Calculated properties

| compound | space group | method | directional harmonic mean hole mass ⟨1/mh*⟩⁻¹ [m_0] |
|---|---|---|---|
| BeZnSe2 | Pmc21, No. 26 | DFT (LDA) | 0.385 |